Calculated properties

compound, symmetry, case, theory, result
Hg1 Mg1 Pb2 Se4, I-42m, -, PBEsol, calculated band gap 0.46 eV
Nb2 Ru1, P-3m1, -, PBEsol, density of states within about 0.2 eV of the Fermi level 0.489 states/eV per atom; shear modulus (Hill average) 97.34 GPa; Young's modulus (Hill average) 256.7 GPa; elastic constant C11 356.8 GPa; elastic constant C12 163.9 GPa; elastic constant C13 184.7 GPa
C15 TaV2, Fd-3m, "Nb substituting for Ta, 1 in 8", PBEsol, density of states within about 0.4 eV of the Fermi level 1.308 states/eV per atom
Hf2Zr2NbN5, Imm2, -, PBEsol, formation energy -1.76 eV/atom